First-principles data

compound	symmetry	system	method	theoretical band gap [eV]
Hf2Sn2S7Te	Cm	pressure: 2 GPa	hybrid DFT (HSE06)	0.55